Task: estimate the PBEsol on HSE06 geometries result for Li on Ga's site next to Si on Ga's site in β-Ga2O3 in C2/m (charge 0, spin 1/2, on the Ga site with 4 O at a mean 1.84 Å and the Ga site with 4 O at a mean 1.84 Å, about C1 symmetry, nucleus: Si with 4 O at 1.60 to 1.67 Å, part of the defect, 4.64 Å from the atom with the most spin).
Answer: atomic spin population (Voronoi partitioning) 0.000 electrons

Task: estimate the hybrid DFT (HSE06) result for Ir on Ga's site in InGaZnO4 in P2/m (Ga and Zn ordered in rows, charge 0, spin 1, about Cs symmetry, nucleus: Ga with 5 O at 1.86 to 2.21 Å, 3.39 Å from the atom with the most spin, mean of 2 alike) (remark: the isotropic part lacks core polarization).
Answer: Fermi contact term for ⁶⁹Ga 49.4 MHz and anisotropic part (A∥ − a_iso)/2 of the ⁶⁹Ga hyperfine interaction 2.51 MHz

Task: estimate the PBEsol on HSE06 geometries result for Hf on Al's site next to a vacancy of O in α-Al2O3 in R-3c (charge 0, spin 1/2, about C1 symmetry, nucleus: Hf with 5 O at 2.02 to 2.34 Å, part of the defect and with the most spin) (remark: hardly checked against measurements for such a metal; the orbital term is left out, and may be large; the isotropic part lacks core polarization).
Answer: ¹⁷⁷Hf Fermi contact hyperfine interaction 6.99 MHz and dipolar ¹⁷⁷Hf hyperfine coupling constant T (A∥ = a_iso + 2T) -18.9 MHz

Q: What does rev-vdW-DF2//r2SCAN+rVV10 give for the etch step (*Si)SiI3 + HI(g) → *SiH + SiI4(g) (HI breaking the last Si-Si back bond; once the site has reacted with 2 HI) on Si(111), with one H on each top Si atom (1.15 nm² cell) (remark: not checked against measurements; a better way to the gas may need less; may include the relief of strain in an etched pit; other bonds change too; the product probably lies well above its usual form)?
A: The energy required to desorb the volatile reaction product is 0.59 eV.

Q: What does r2SCAN+rVV10 give for lithium and phosphorus co-doped zinc blende AlN, 12.5 at.% Li and 12.5 at.% P on the cation sublattice (cell and ions relaxed to zero stress, single Al₃₆Li₆P₆N₄₈ SQS cell) (remark: not checked against measurements)?
A: The unit-cell edge length a is 4.339 Å.

Task: estimate the HSE06 on r2SCAN+rVV10 geometries result for zinc blende Al0.67Sc0.33N with Ca on 8.33% of the cation sites and Hf on 8.33% of the cation sites (stress-free, one quasi-random Al24Sc16Hf4Ca4N48 cell) (remark: not checked against measurements).
Answer: VBM relative to wurtzite, aligned at the anions -0.11 eV and LUMO level relative to the wurtzite phase's LUMO, aligned at the anions -0.36 eV

Task: estimate the rev-vdW-DF2 result for the band of the Si-H stretch of SiH bonded to three Mo (2 modes per cell) at the reacting site after the step Si2H6 → SiH3* + SiH3* on clean Mo(110) (cell area 1.1 nm²) (remark: the product may have lower forms).
Answer: mean internuclear distance r of the bonds taking part in the stretch 1.497 Å

Q: What does r2SCAN molecular dynamics give for a recoiling Si atom in ordered Si₀.₅Ge₀.₅ in F4̄3m ([-1 0.15 0.55] recoil in a 144-atom cell at 0 K, 4-fold Ge coordination, launched 46° from the vector to a bonded neighbour, initial line of flight passing 1.1 Å from the Ge atom 4.5 Å ahead) (remark: not checked against measurements; may depend on the cell's size, as an interstitial ended nearer an image of its vacancy)?
A: The excess energy of the relaxed damaged cell over the undamaged cell following a recoil of 61.6 eV is 8.29 eV.

Q: What does RPBE give for diffusion of the pair of substitutional Al and a vacancy on Ni sites along the (011) twin boundary in MnP-type NiSi (remark: not checked against measurements; a path might leave an antisite behind)?
A: The migration activation energy Ea,m parallel to [100] is 1.91 eV, the migration activation energy Ea,m parallel to [011̄] is 1.94 eV, the lowest-direction migration energy relative to bulk is -0.05 eV and the migration barrier in the easiest direction minus the bulk's, plus the segregation energy is -0.67 eV.

Task: estimate the r2SCAN-D4//ωB97X-D3(BJ) result for the gas-phase ligand exchange Ta((CH3)3CN)(N(CH3)2)3 + SiH2Cl2 → TaH((CH3)3CN)(N(CH3)2)2 + SiHCl2N(CH3)2 (remark: not checked against measurements).
Answer: enthalpy barrier at 298 K with respect to the free reactants on the singlet potential energy surface 25.2 kJ mol⁻¹

Task: estimate the r2SCAN+rVV10 result for the band of the O-H stretch of hydrogen-bonded OH bonded to Si (the higher in wavenumber of 2 such; one mode per cell) at the reacting site after the step O-SiMe3* + SiH(NMe2)3 → O-SiH(NMe2)2* + SiMe3(NMe2) (earlier: SiMe3(NMe2) binds at O-H and loses NMe2 as HNMe2) on α-cristobalite SiO2(101) with 4.9 single silanols per nm² (1.6 nm² cell) (remark: the product may have lower forms).
Answer: mean internuclear distance r of the bonds taking part in the stretch 0.976 Å, longitudinal interatomic force constant (Cartesian IFC) of the bond 43.8 eV/Å² and H···O H-bond distance 2.05 Å

Task: estimate the DFT (r2SCAN) result for an ordered alloy with Se on 1 of 16 Ge sites in Ge in Fd-3m (neutral Ge15Se cell of symmetry F-43m, in shear on (111) along [11-2], other stresses relaxed) (remark: past the peak, where the crystal may have given way).
Answer: strain perpendicular to the slip plane at a shear strain of 36.8% 0.6 %

Task: estimate the hybrid DFT (HSE06) result for a complex of Mn replacing Ga and Sc replacing Ga in GaN (charge -1, spin 5/2, about Cs symmetry, nucleus: Sc with 4 N at 2.02 to 2.07 Å, part of the defect, 3.2 Å from the atom with the most spin) (remark: transition-metal guests' couplings missed their lab check).
Answer: ⁴⁵Sc principal hyperfine coupling constant (smallest in magnitude) 0.15 MHz, middle-magnitude principal ⁴⁵Sc HFCC -0.72 MHz, largest-magnitude principal ⁴⁵Sc HFCC 1.12 MHz and core spin-polarisation part of the isotropic HFCC of scandium-45 -0.58 MHz

Q: What does HSE06 ΔSCF give for an O atom (bonded to 1 H at 0.97 Å and 2 In at 2.08 to 2.19 Å; bonded to the added H; 3.2 Å into the amorphous In2O3 from the interface) at an In vacancy with added 3 H (charge +2; 3.5 Å into the amorphous In2O3 from the interface) in a stack of a-HfO₂-coated a-In₂O₃ (remark: atoms' shifts narrowly missed their lab check; one small model of the interface; includes a wider rearrangement of the stack)?
A: The ΔEB(O 1s) relative to the same atom in the defect-free system is 2.01 eV.

Q: What does rev-vdW-DF2 give for the step CH₃CH₂OH* → CH₃CHOH* + H* on hfac-precovered Ru(0001) (1.3 hfac/nm²) (1.59 nm² cell, hfac: hexafluoroacetylacetonate) (remark: this method missed its lab check on clean surfaces' barriers)?
A: The energy barrier for the surface reaction from the adsorbed initial state is 0.85 eV and the reverse Ea relative to isolated adsorbed products is 0.78 eV.

Q: What does r2SCAN+rVV10 give for non-polar orthorhombic (Pbcn) HfO2 with Gd on 6.25% of the cation sites and compensating vacancies on 1.56% of the O sites (clamped to the polar phase's (001) plane at -3% biaxial strain, in its own lowest orientation, one quasi-random Hf30Gd2O63 cell) (remark: not checked against measurements)?
A: The energy relative to the polar orthorhombic Pca2_1 film is 23.7 meV per formula unit.